Calculated properties

When TiNb<sub>2</sub>Al<sub>9</sub> (Fmmm) (under an applied pressure of 10 GPa) is calculated with r²SCAN, the near-Fermi-level density of states (DOS, window half-width ≈ 0.4 eV) is 0.254 states/eV per atom. When rocksalt indium phosphide (Fm-3m) is calculated with PBEsol, the near-Fermi-level density of states (DOS, window half-width ≈ 0.4 eV) is 0.497 states/eV per atom. When ZnYAl<sub>4</sub> (P-3m1) (at the lattice parameters of MgYAl<sub>4</sub>) is calculated with SCAN, the near-Fermi-level density of states (DOS, window half-width ≈ 0.4 eV) is 0.451 states/eV per atom. When Ga<sub>6</sub>N<sub>2</sub>P<sub>2</sub>BiSb (P1) is calculated with PBEsol, the near-Fermi-level density of states (DOS, window half-width ≈ 0.4 eV) is 0.178 states/eV per atom, the max. Γ phonon freq. (computed cell) is 564.7 cm^-1 and the formation energy referenced to the Cm phases of Ga<sub>3</sub>NPSb and Ga<sub>3</sub>NPBi is 4.396 meV per atom. We ran WC on BaSrCuO<sub>2</sub>Se (I4/mmm) ((001) biaxial strain, ε = +0.5%) and found that its near-Fermi-level density of states (DOS, window half-width ≈ 0.4 eV) is 0.363 states/eV per atom. We ran r2SCAN+rVV10 on Ta<sub>4</sub>CuAgAl<sub>6</sub> (C2/m) and found that its near-Fermi-level density of states (DOS, window half-width ≈ 0.4 eV) is 0.384 states/eV per atom. We ran PBEsol on YAuCuIn (Imm2) and found that its near-Fermi-level density of states (DOS, window half-width ≈ 0.4 eV) is 0.380 states/eV per atom and its max. Γ phonon freq. (computed cell) is 177.4 cm^-1. When ordered Ca<sub>2</sub>Ta<sub>0.5</sub>Nb<sub>0.5</sub>P<sub>3</sub> (C2) is calculated with r²SCAN, the near-Fermi-level density of states (DOS, window half-width ≈ 0.4 eV) is 0.131 states/eV per atom. We ran PBEsol on MoRuNi2 (C2/m) and found that its near-Fermi-level density of states (DOS, window half-width ≈ 0.4 eV) is 0.957 states/eV per atom and its max. Γ phonon freq. (computed cell) is 256.6 cm^-1. We ran LAK on Mo<sub>8</sub>Al<sub>3</sub>B (P422) and found that its near-Fermi-level density of states (DOS, window half-width ≈ 0.4 eV) is 0.614 states/eV per atom. When HfIn3N4 (Pm-3m) is calculated with BLYP, the near-Fermi-level density of states (DOS, window half-width ≈ 0.4 eV) is 0.252 states/eV per atom. We ran LDA on Y<sub>6</sub>AsPS<sub>4</sub> (C2/m) and found that its near-Fermi-level density of states (DOS, window half-width ≈ 0.4 eV) is 0.374 states/eV per atom. When Sc4InAl (Amm2) is calculated with LDA, the near-Fermi-level density of states (DOS, window half-width ≈ 0.4 eV) is 1.188 states/eV per atom. When Mg2CoCu3 (R-3m) is calculated with HSE06, the near-Fermi-level density of states (DOS, window half-width ≈ 0.4 eV) is 0.459 states/eV per atom and the max. Γ phonon freq. (computed cell) is 309.4 cm^-1. When MnFe<sub>3</sub>Al<sub>2</sub> (Cmmm) is calculated with rVV10, the near-Fermi-level density of states (DOS, window half-width ≈ 0.4 eV) is 1.086 states/eV per atom, the spin polarisation near the Fermi level is 29.24 % and the maximum local spin moment is 1.576 Bohr magnetons. We ran r²SCAN on Sc2TiCo3 (P2/m) (remark: doubtful) and found that its near-Fermi-level density of states (DOS, window half-width ≈ 0.4 eV) is 0.385 states/eV per atom, its spin polarisation near the Fermi level is 43.89 % and its maximum local spin moment is 1.220 Bohr magnetons.